Ni4Be3Ge (P4/mmm) by r2SCAN+rVV10 => modulus of rigidity (G) 98 GPa, elastic modulus (E) 253 GPa
La2Ru2Sn (C2/c) by r²SCAN => modulus of rigidity (G) 27 GPa, elastic modulus (E) 74 GPa
Mg$_5$Au$_4$Ge (P4/mmm, no. 123) by r²SCAN => modulus of rigidity (G) 26 GPa, elastic modulus (E) 71 GPa
RbPaO$_3$ (Pm$\bar{3}$m, no. 221) by r²SCAN => modulus of rigidity (G) 71 GPa, elastic modulus (E) 183 GPa
HfNi$_2$Rh (P4/mmm, no. 123) by r²SCAN => modulus of rigidity (G) 103 GPa, elastic modulus (E) 265 GPa
Ti$_3$AlB$_4$ (P$\bar{6}$m2, no. 187) by GGA-PBEsol => modulus of rigidity (G) 174 GPa, elastic modulus (E) 401 GPa
Ti3Sn5S12 (Pm) by r2SCAN+rVV10 => modulus of rigidity (G) 21 GPa, elastic modulus (E) 53 GPa
Mg$_2$HgTe$_3$ (Cmc2$_1$, no. 36) by r2SCAN+rVV10 => modulus of rigidity (G) 13 GPa, elastic modulus (E) 34 GPa
La3Ga5SnO14 (P321) by r2SCAN+rVV10 => modulus of rigidity (G) 48 GPa, elastic modulus (E) 130 GPa
La3Ir4Ge4 (Immm) by r2SCAN+rVV10 => modulus of rigidity (G) 54 GPa, elastic modulus (E) 144 GPa
V$_3$MoC (C2/m, no. 12) by GGA-PBEsol => modulus of rigidity (G) 110 GPa, elastic modulus (E) 285 GPa
SrPd (Cmcm, no. 63) by GGA-PBEsol => modulus of rigidity (G) 21 GPa, elastic modulus (E) 54 GPa